First-principles data

orthorhombic Ir$_2$O$_8$TiV (space group Immm)
functional: SCAN
net moment: 0.0 μB/atom

cubic AgCuSnTi (space group F$\bar{4}$3m), in the unit cell of TiRhCuSn
functional: HSE
remark: doubtful
net moment: 0.0 μB/atom